Calculated properties

[LAK] diamond cubic silicon, (3 1 1)-oriented surface, 6.6 Å film with H-terminated surfaces (remark: doubtful: it includes the strain energy of another functional's geometry): surface energy relative to the bulk and H2 molecules = 0.251 J/m²